Compound  Space group  System  Theory  Result
Cr<sub>3</sub>FeB<sub>2</sub>  Fdd2  spin-unpolarized  PBE  crystal density 7.06 g/cm3; atomization energy per atom 5.33 eV per atom; N(E<sub>F</sub>) 0.87 per eV per atom
TlC<sub>7</sub>F  P3  -  r2SCAN+rVV10  magnetization M 0.0 μB per atom
LiYVO<sub>4</sub>  Pbcm  -  r2SCAN+U  average volume per atom 11 A^3/atom
LiAlV<sub>4</sub>O<sub>6</sub>  C2/m  -  r2SCAN+U  magnetization M 0.0 μB per atom